compound  symmetry  system  theory  tensile surface stress averaged over directions [N/m]
Bi₁₀Ca₁₁ (001) surface  #139  top layer a half layer of Bi, then 4 Ca  r2SCAN+rVV10  0.1